Simulation summary

crystal  space group  case  method  remark  result
a-TiO2 (4.1 OH/nm²) after the reaction O-H* + Ru(EtCp)2 → O-Ru(EtCp)* + EtCpH  -  reaction Ru(EtCp)* + H2 → RuH(EtCp)* + H* (with that H on an atom that held the fragment), cell footprint 1.46 nm², gas pressure set to 10 Pa  transition-state theory on r2SCAN+rVV10  not checked against measurements; includes a rearrangement of the surface; one patch of a glass that a learned potential made; the adsorbed molecule has a nearly broken bond; the product can fall back, so it assumes a further step that takes 1 s  log10 of the net rate per site in s⁻¹, ignoring competing reactions (150 °C) -4.3; log10 of the net rate per site in s⁻¹, ignoring competing reactions (250 °C) -5.5; log10 of the net rate per site in s⁻¹, ignoring competing reactions (350 °C) -6.3; log10 of the net rate per site in s⁻¹, ignoring competing reactions (450 °C) -6.9
[Zn(C2H2N3)(H2O)5]⁺(aq)  -  octahedral, singlet, ligand bound by 1 ring N; ligand, in any protonation state: 1,2,4-triazole  ωB97M-V/SMD//B3LYP-D4 with no outer waters  -  intrinsic atomic orbital charge on Zn 1.56 e; intrinsic atomic orbital charge on the 1,2,4-triazole ligand -0.79 e; mean intrinsic atomic orbital charge per water ligand 0.05 e; intrinsic atomic orbital charge on the most positive H 0.433 e
gas-phase reaction MoCl5(py) → MoCl5 + pyridine  -  py: pyridine  a collision-limit estimate on PBE0-D3(BJ)  not checked against measurements  log10 of an upper bound on the high-pressure rate constant in s⁻¹ (200 °C) 6.9; log10 of an upper bound on the high-pressure rate constant in s⁻¹ (300 °C) 9.0; log10 of an upper bound on the high-pressure rate constant in s⁻¹ (400 °C) 10.4
zinc metal  P63/mmc, hexagonal  γ-line for a rigid shift of 1/3[-1-123] on the (11-22) plane  RPBE on r2SCAN geometries  not checked against measurements  unstable stacking fault energy (also relaxed sideways) 363 mJ/m²